Formula, System, Method, Remark, Result
loss of H⁺ from [Cu(NH3)3(H2O)2]²⁺ to form [Cu(NH3)3(OH)(H2O)]⁺ in aqueous solution, -, ωB97M-V/SMD//B3LYP-D4 with 12 explicit outer waters, this method missed its lab check; the method's mean absolute error on like measurements is 1.6 log units, acid dissociation exponent at 25 °C 8.3; standard Gibbs free energy of reaction at 25 °C 47.3 kJ mol⁻¹
formation of neutral [Sb(OH)5(H2O)] and H⁺ from the [Sb(OH)4(H2O)2]⁺ cation in water, -, PBE0-D3(BJ)/SMD//B3LYP-D4 with no outer waters and a literature proton hydration energy, the same calculation in ωB97M-V/SMD missed its lab check; the method's mean absolute error on like measurements is 4.1 log units, acid dissociation exponent at 25 °C -3.9
dissociation of C3H7NO2 into H⁺ and C3H6NO2⁻ in aqueous solution, "ligand, in any protonation state: β-alaninate", r²SCAN-D4/SMD//B3LYP-D4 with no outer waters and a literature proton hydration energy, the same calculation in ωB97M-V/SMD missed its lab check; the method's mean absolute error on like measurements is 3.4 log units, acid dissociation exponent at 25 °C 12.7
formation of neutral [RuO(OH)4] and H⁺ from the [RuO2(OH)(H2O)2]⁺ cation in water, -, ωB97M-V/SMD//B3LYP-D4 with 12 explicit outer waters, "this method missed its lab check; the method's mean absolute error on like measurements is 1.6 log units; a closed shell was kept, though an open one is lower; a structure keeps a stray imaginary mode", acid dissociation exponent at 25 °C 0.5; standard Gibbs free energy of reaction at 25 °C 2.9 kJ mol⁻¹
loss of H⁺ from [Mn(H2O)6]²⁺ to form [Mn(OH)(H2O)5]⁺ in aqueous solution, -, ωB97M-V/SMD//B3LYP-D4 with no outer waters and a literature proton hydration energy, this method missed its lab check; the method's mean absolute error on like measurements is 4.1 log units, acid dissociation exponent at 25 °C 8.3; standard Gibbs free energy of reaction at 25 °C 47.2 kJ mol⁻¹
formation of [GeF4(OH)2]²⁻(aq) and H⁺(aq) from [GeF4(OH)(H2O)]⁻(aq), -, ωB97M-V/SMD//B3LYP-D4 with no outer waters and a literature proton hydration energy, this method missed its lab check; the method's mean absolute error on like measurements is 4.1 log units, acid dissociation exponent at 25 °C 5.7; standard Gibbs free energy of reaction at 25 °C 32.3 kJ mol⁻¹
formation of neutral [Ni(SO4)(H2O)5] and H⁺ from the [Ni(HSO4)(H2O)5]⁺ cation in water, "ligand, in any protonation state: sulfate", ωB97M-V/C-PCM//B3LYP-D4 with no outer waters and a literature proton hydration energy, the same calculation in ωB97M-V/SMD missed its lab check, acid dissociation exponent at 25 °C -4.7
the aqueous equilibrium [Ag(C2H3N3)(H2O)2]⁺ ⇌ [Ag(C2H2N3)(H2O)] + H2O + H⁺, "ligand, in any protonation state: 1,2,4-triazole", ωB97M-V/SMD//B3LYP-D4 with 12 explicit outer waters plus a DLPNO-CCSD(T) correction found without them, the same calculation in ωB97M-V/SMD missed its lab check; the method's mean absolute error on like measurements is 1.9 log units, acid dissociation exponent at 25 °C 4.1
the aqueous equilibrium C8H5O4⁻ ⇌ C8H4O4²⁻ + H⁺, "ligand, in any protonation state: phthalate", LC-ωPBE-D3(BJ)/SMD//B3LYP-D4 with no outer waters and a literature proton hydration energy, the same calculation in ωB97M-V/SMD missed its lab check; the method's mean absolute error on like measurements is 3.8 log units, acid dissociation exponent at 25 °C 7.7
formation of neutral [Y(OH)3(H2O)4] and H⁺ from the [Y(OH)2(H2O)5]⁺ cation in water, -, r²SCAN-D4/SMD//B3LYP-D4 with 12 explicit outer waters, the same calculation in ωB97M-V/SMD missed its lab check; the method's mean absolute error on like measurements is 2.6 log units, acid dissociation exponent at 25 °C 8.4
acid dissociation [ZrF2(OH)2(H2O)2] ⇌ [ZrF2(OH)3(H2O)]⁻ + H⁺ in water, -, ωB97M-V/C-PCM//B3LYP-D4 with no outer waters and a literature proton hydration energy, the same calculation in ωB97M-V/SMD missed its lab check, acid dissociation exponent at 25 °C 7.0
the aqueous equilibrium [Cu(C3H3O4)(H2O)2] ⇌ [Cu(C3H2O4)(H2O)2]⁻ + H⁺, "ligand, in any protonation state: malonate", PBE0-D3(BJ)/SMD//B3LYP-D4 with no outer waters and a literature proton hydration energy, the same calculation in ωB97M-V/SMD missed its lab check; the method's mean absolute error on like measurements is 4.1 log units, acid dissociation exponent at 25 °C 10.6